{"compound": "TlAg2AuF8", "space_group": "P-1", "method": "DFT (r2SCAN)", "conduction-band density-of-states effective mass [m0]": 0.62, "conduction-band effective DOS at 300 K [cm⁻³]": 1.2e+19, "energy distance from the lowest conduction band to the next [eV]": 0.36, "hole effective mass [m0]": 11, "hole density-of-states effective mass [m0]": 15, "effective density of states for holes at T = 300 K [cm⁻³]": 1.4e+21}
{"compound": "C₁₀H₁₄Cl₂N₂O₂Pd", "space_group": "P1̄, triclinic", "method": "r2SCAN+rVV10", "conduction-band density-of-states effective mass [m0]": 10, "conduction-band effective DOS at 300 K [cm⁻³]": 8.4e+20, "energy distance from the lowest conduction band to the next [eV]": 1.12, "hole effective mass [m0]": 23, "hole density-of-states effective mass [m0]": 12, "effective density of states for holes at T = 300 K [cm⁻³]": 1.1e+21}